{"formula": "bare W(110) following bromine adsorption, 3.5 × 10¹⁴ cm⁻² Br added", "case": "cell area 0.85 nm²", "xc": "r²SCAN+rVV10", "mean Bader charge (added Br bonded to 3 W) [e]": -0.54, "mean Br-W bond length (added Br bonded to 3 W) [Å]": 2.694}